Sc(cyclo[C(CH2)CHCHCHCH]) adsorbed on Sc/Si-terminated ScSi(010) (axes c < a < b) by RPBE//rev-vdW-DF2 (remark: the same calculation in rev-vdW-DF2 missed its lab check; the program warned about an electronic state) → reaction energy of formation from solid scandium, gaseous CH4 and gaseous H2 6.62 eV
atomic H coadsorbed with 5.9 preadsorbed NH per nm² on Ru(0001), in-plane cell area 1.02 nm² by optB88-vdW//rev-vdW-DF2 (remark: the same calculation in rev-vdW-DF2 missed its lab check on clean surfaces) → H2(g)-referenced formation energy -0.49 eV, adsorption energy relative to that on the clean surface (positive = destabilized) 0.07 eV